Simulation summary

According to r2SCAN on HSE06 geometries, a Hg atom occupying a Mg lattice site in magnesium oxide (charge +1, spin 1/2, about D4h symmetry, nucleus: Mg with 6 O at 1.99 to 2.12 Å, 4.28 Å from the atom with the most spin, mean of 2 alike) (remark: the isotropic part lacks core polarization) has an isotropic part of the ²⁵Mg hyperfine tensor of 0.46 MHz and a ²⁵Mg axial hyperfine parameter b (A∥ = a + 2b) of 0.02 MHz.